r2SCAN+rVV10 run on F2 adsorbed on dried amorphous SiO2, with strained, exposed Si and 1.4 free OH per nm², coverage 0.69 per nm², reacted: split into 2 × F (on Si), 1 F-F bond opened (remark: this method missed its lab check; one small patch, and a learned potential made the glass; the surface is metastable, as it has a lower form; other products may be lower) finished: adsorption energy with surface reaction, referenced to the gas-phase molecule (exothermic negative) = -6.23 eV
rev-vdW-DF2//r2SCAN+rVV10 run on HCHO adsorbed on silicon (100)-(2×1) terminated with one Cl per dimer atom, coverage 0.85 per nm², reacted: its O on 1 Si, its C on 1 Si, inserted into a surface bond, and in the surface 1 Si-Si bond opened (remark: not checked against measurements; other products may be lower) finished: adsorption energy with surface reaction, referenced to the gas-phase molecule (exothermic negative) = -1.12 eV